PET-OMAD-S (machine-learned potential) gives Sb substituting for Ge (site 2 of 3) in Nb2W2Ge3Si5 (space group Pmm2) (1 in 6) a substitutional energy of 1.02 eV.

PET-MAD-S 1.6 (machine-learned potential) predicts that a Pb(In) center (12-fold site) in hexagonal BaPt4In6 (space group P-6m2) (1 in 18) has a substitutional energy of 0.52 eV.

HSE06 predicts that a neutral v(Cu) center (site 2 of 2) in hexagonal MgCu6Al (space group P-6m2) (24-atom cell, from the pure elements) (remark: doubtful: it includes the strain energy of another functional's geometry) has a formation enthalpy of 0.72 eV.

PBEsol gives the (110) surface of Pt4Ni4Ga (space group I4/mmm) (11.1 Å film) a vacuum work function of 5.43 eV.

r²SCAN+SOC predicts that the tetragonal Zr4PtGa(100) surface (space group I422) (13.3 Å film) (remark: doubtful: it includes the strain energy of another functional's geometry) has a surface energy of 2.00 J m-2.

MS2 predicts that Cd substituting for Sn (site 2 of 3) in Mg4Pd2Sn5 (space group P2/m) (1 in 15) (remark: doubtful: it includes the strain energy of another functional's geometry) has a substitutional energy of 0.02 eV.

r2SCAN predicts that a neutral Sn vacancy (next to 3 Cu) in Sr3CuSn3 (space group P-1) (28-atom cell, from the pure elements) has a formation enthalpy of 1.56 eV.

EAM (force field) gives ZrTaAg (space group P4/nmm) a Hill-averaged shear modulus GH of 42.30 GPa, an E_VRH of 114.4 GPa, a stiffness matrix element C11 of 164.9 GPa, a stiffness matrix element C12 of 119.8 GPa, a stiffness matrix element C13 of 114.1 GPa and a stiffness matrix element C33 of 144.9 GPa.

r2SCAN predicts that tetragonal NbMo4Cr (space group P4/mmm) has a density of states N(E) averaged over approximately EF ± 0.2 eV of 0.617 states/eV per atom.

LDA predicts that the rhombohedral InGaF6(11-20) surface (space group R-3) (10.3 Å film) (remark: doubtful: it includes the strain energy of another functional's geometry) has a surface energy of 0.91 J m-2.

r2SCAN predicts that trigonal NaGeBiTe3 (space group P3m1) has an average volume per atom of 31.1 Å^3/atom.

HSE06+D3 predicts that MgSn2O3 (space group Pmm2) has an average volume per atom of 17.4 Å^3/atom.

LDA predicts that the (001) surface of AgS2 (space group Pa-3) (12.2 Å film) has a vacuum work function of 5.42 eV.

PBEsol predicts that the (001) surface of V3Mo (space group Cmcm) (8.6 Å film) has a vacuum work function of 4.80 eV.

optB88-vdW gives the monoclinic InGa4NAs4(010) surface (space group Cm) (3.9 Å film) an E_vac − E_CBM of 3.63 eV.

HSE06 predicts that a Zr(Lu) center (site 2 of 3) in monoclinic YLuO3 (space group Cm) (1 in 6) has a substitutional energy of 2.02 eV.

PBEsol gives tetragonal Co2ZrSi2 (space group I4/mmm) a density of states N(E) averaged over approximately EF ± 0.4 eV of 0.565 states/eV per atom.

TM gives orthorhombic Hf2TaMoNb2 (space group Imma) (remark: doubtful: it includes the strain energy of another functional's geometry) a ΔE_mix vs. P4/nmm HfTaNb and P4/nmm HfMoNb of 17.25 meV atom⁻¹.

PBEsol gives the tetragonal LaInOSe2(100) surface (space group P4/nmm) (8.2 Å film) an IP of 4.60 eV.

r2SCAN predicts that a Zr(Nb) center (site 3 of 3) in tetragonal BaNb7O9 (space group P4/mmm) (1 in 14) has a substitutional energy of -0.88 eV.

r²SCAN+rVV10 gives a Cl(S) center (site 1 of 2) in orthorhombic HgZnS2 (space group Pna21) (1 in 16) a substitutional energy of 0.50 eV.

r2SCAN predicts that a neutral K(i) center in rhombohedral RbKPb2I6 (space group R3) (30-atom cell) (remark: doubtful) has a net magnetic moment of the simulation cell (spin only) of 0.333 μ_B and a maximum local spin moment of 0.039 μ_B.

LDA predicts that a Sc(Zr) center in hexagonal ZrZn3 (space group P63/mmc) (1 in 6) has a density of states N(E) averaged over approximately EF ± 0.4 eV of 0.414 states/eV per atom.

r2SCAN gives the tetragonal In2GeSTe2(110) surface (space group I4mm) (8.9 Å film) (remark: doubtful: the cell's symmetry or starting geometry may have kept it from a lower structure) a vacuum work function of 4.35 eV.

r2SCAN predicts that S substituting for O (site 2 of 2) in CuGaO2 (space group Pna21) (1 in 16) has a substitutional energy of 1.69 eV.

HSE06 gives orthorhombic Fr2MgSeS (space group Ima2) a density ρ of 5.178 g/cm³, an average nearest-neighbor distance ⟨dNN⟩ of 2.984 Å, a cell length a of 6.720 Å, a b-axis lattice constant of 7.682 Å, a c of 14.45 Å and a S–neighbour distance averaged over the 2 closest atoms of 2.476 Å.

LDA (VWN) gives YGaAl2 (space group P4/mmm) a density of states N(E) averaged over approximately EF ± 0.4 eV of 0.347 states/eV per atom.

HISS predicts that Y substituting for Hf in Hf3VC4 (space group Pm-3m) (1 in 12) has a density of states N(E) averaged over approximately EF ± 0.4 eV of 0.201 states/eV per atom.

PBEsol gives a Si(Ga) center (site 2 of 3) in rhombohedral Ga3Al5Sb8 (space group R3m) (16.7% Si) a theoretical energy gap between occupied and unoccupied states of 0.000 eV.

SG4 predicts that trigonal CsRbMgFeH6 (space group P3m1) (remark: doubtful) has an average electron effective mass of 2.21 m_0.

r2SCAN predicts that trigonal NiAl (space group P-3m1) has a cell length a of 2.678 Å and a c of 12.31 Å.

PBEsol predicts that a neutral v(Y) center in tetragonal YZnGa2 (space group P4/mmm) (32-atom cell) has a density of states N(E) averaged over approximately EF ± 0.4 eV of 0.383 states/eV per atom.